crystal  case  theory  remark  thermochemical threshold energy at 0 K [eV]
dissociative electron ionisation of an isolated NbF2Cl molecule giving neutral NbFCl, F⁺ and 2 outgoing electrons  -  B2GP-PLYP-D3(BJ)//ωB97X-D3(BJ)  not checked against measurements  23.24
gas-phase dissociative electron attachment e⁻ + AcOEt → CH3CH2OCO⁻ + CH3  parent molecule: ethyl acetate  B2GP-PLYP-D3(BJ)//ωB97X-D3(BJ)  not checked against measurements  2.68
dipolar dissociation (DD) channel e⁻ + SiHFCl → Cl⁻ + [SiHF]⁺ + e⁻ (gas phase)  -  CCSD(T)//ωB97X-D3(BJ)  not checked against measurements  9.29
dipolar dissociation (DD) channel e⁻ + TiCl3I → Cl⁻ + [TiCl2I]⁺ + e⁻ (gas phase)  -  PBE0-D3(BJ)//ωB97X-D3(BJ)  not checked against measurements  9.00
TaO(OH) + O⁻ channel of DEA to gaseous TaO2(OH)  -  r2SCAN-D4//ωB97X-D3(BJ)  not checked against measurements  5.34
CHBrI + I⁻ channel of DEA to gaseous CHBrI2  -  B2GP-PLYP-D3(BJ)//ωB97X-D3(BJ)  not checked against measurements  -0.98
dissociative electron ionisation of an isolated InBr3(C2H4) molecule into InBr3⁺, neutral C2H4 and 2 outgoing electrons  -  CCSD(T)//ωB97X-D3(BJ)  not checked against measurements  10.76
electron-induced ion-pair dissociation of gaseous W(CO)2(PH3) into CO⁺ and W(CO)(PH3)⁻  -  ωB97M-V//ωB97X-D3(BJ)  not checked against measurements; spin-contaminated  15.61
dissociative electron ionisation of an isolated SnF3I molecule giving neutral SnF2I, F⁺ and 2 outgoing electrons  -  PBE0-D3(BJ)//ωB97X-D3(BJ)  not checked against measurements  21.78
gas-phase dissociative ionization e⁻ + InMe(OAc) → InMe + OAc⁺ (rearranged) + 2 e⁻  -  B2GP-PLYP-D3(BJ)//ωB97X-D3(BJ)  not checked against measurements  10.47
the gas-phase dissociative electron attachment e⁻ + i-C3F7 → C3F6⁻ + F  parent molecule: heptafluoroisopropyl radical  PBE0-D3(BJ)//ωB97X-D3(BJ)  not checked against measurements  2.58
SbF2⁺ + Br + 2e⁻ channel in electron ionization of gaseous SbF2Br  -  CCSD(T)//ωB97X-D3(BJ)  not checked against measurements  11.60
gas-phase dissociative electron attachment e⁻ + B(allyl)Me2 → BMe2⁻ + allyl  -  CCSD(T)//ωB97X-D3(BJ)  not checked against measurements  3.59
I⁻ + Cl channel of DEA to gaseous ICl  -  r2SCAN-D4//ωB97X-D3(BJ)  not checked against measurements  -0.90
the gas-phase dissociative ionization e⁻ + SnF(NH2)2 → SnF(NH2)⁺ + NH2 + 2 e⁻  -  CCSD(T)//ωB97X-D3(BJ)  not checked against measurements  10.22
gas-phase dissociative ionization e⁻ + BMe(OtBu) → BMe + OtBu⁺ (rearranged) + 2 e⁻  -  ωB97M-V//ωB97X-D3(BJ)  not checked against measurements  10.45
gas-phase dissociative electron attachment e⁻ + Hf(OiPr)3 → Hf(OiPr)2 + OiPr⁻  -  B2GP-PLYP-D3(BJ)//ωB97X-D3(BJ)  not checked against measurements  3.22
dissociative electron ionisation of an isolated HfF3(OH) molecule giving neutral HfF2(OH), F⁺ and 2 outgoing electrons  -  PBE0-D3(BJ)//ωB97X-D3(BJ)  not checked against measurements  24.20
dipolar dissociation (DD) channel e⁻ + InH3(CO) → H⁻ + [InH2(CO)]⁺ + e⁻ (gas phase)  -  ωB97M-V//ωB97X-D3(BJ)  not checked against measurements  8.65
MoF4(OH)⁺ + F + 2e⁻ channel in electron ionization of gaseous MoF5(OH)  -  B2GP-PLYP-D3(BJ)//ωB97X-D3(BJ)  not checked against measurements; a structure keeps a stray imaginary mode  12.98
EI fragmentation Rh(CO)(N2) + e⁻ → [CO]⁺ + Rh(N2) + 2e⁻ (gas phase)  -  CCSD(T)//ωB97X-D3(BJ)  not checked against measurements; some of this molecule's thresholds have a large triples correction  16.15
NiCl(NH3)⁺ + Cl + 2e⁻ channel in electron ionization of gaseous NiCl2(NH3)  -  ωB97M-V//ωB97X-D3(BJ)  not checked against measurements; an electronic state is unsure  11.12
gas-phase dissociative electron attachment e⁻ + Cr(acac) → Cr⁻ + acac  acac: acetylacetonato  ωB97M-V//ωB97X-D3(BJ)  not checked against measurements  2.92
Si(OH)2⁺ + Cl + 2e⁻ channel in electron ionization of gaseous SiCl(OH)2  -  ωB97M-V//ωB97X-D3(BJ)  not checked against measurements  11.70